## AgCuSn2 (P4/mmm)
r2SCAN+SOC results
theoretical band gap: 0.00 eV

## PdCu2Ag (P4/mmm)
vdW-DF3-opt1 results
remark: doubtful
mean Fermi velocity: 7.975 10⁵ m/s

## KBiSeTe (R3m)
mBEEF results
electron effective mass: 0.19 electron masses

## HfPd2 (Immm), on the lattice of TaPd2
PBEsol results
density of states within about 0.2 eV of the Fermi level: 0.547 states/eV per atom
mean Fermi velocity: 4.821 10⁵ m/s
Drude plasma energy (mean over directions): 4.951 eV
resistivity times mean free path, ρλ (mean over directions): 11.11 10⁻¹⁶ Ω m²

## NaInCl4 (I-4)
LDA results
volume: 27.8 Å³ per atom

## MgSc2O (#160)
MACE-MPA-0 (machine-learned potential) results
elastic constant C44: 19.41 GPa
Poisson's ratio (Hill average): 0.314
longitudinal speed of sound in a polycrystal: 6.366 km/s
transverse speed of sound in a polycrystal: 3.312 km/s
elastic Debye temperature: 427.0 K

## K2TlAsF6 (#146)
SevenNet-l3i5 (machine-learned potential) results
lowest optical phonon at the zone centre (negative if imaginary): 22.09 cm⁻¹

## CdZn3Se4 (#160)
PET-OMat-S (machine-learned potential) results
lowest optical phonon at the zone centre (negative if imaginary): 34.79 cm⁻¹

## Zn4SeSPo2 (#82), +2% uniaxial deformation along [110]
PBEsol+D3 results
theoretical band gap: 0.51 eV

## Zr2VGa3 (#166)
PET-OMat-S (machine-learned potential) results
shear modulus (Hill average): 61.43 GPa
Young's modulus (Hill average): 155.4 GPa
elastic constant C11: 179.1 GPa
elastic constant C12: 65.05 GPa
elastic constant C13: 78.55 GPa
elastic constant C33: 189.8 GPa

## Re3Al2Si4 (C2)
HSE06 results
theoretical band gap: 0.00 eV

## La2Zr2O5Te2 (I4/mmm)
PBEsol results
remark: doubtful
mean electronic relative permittivity: 7.346
long-wavelength refractive index (mean over directions): 2.710

## MnCo2Pd (#99)
AM05 results
formation energy: 0.07 eV per atom

## Sr3Ag2Sn2P4 (P-3m1)
PBEsol results
formation energy: -0.52 eV per atom

## TeSe3O8 (#40)
HSE06+D3(BJ) results
electron effective mass: 0.66 electron masses

## YLuO3 (Pnma), +1.5% biaxial strain in the (001) plane
HISS results
theoretical smallest direct gap: 6.905 eV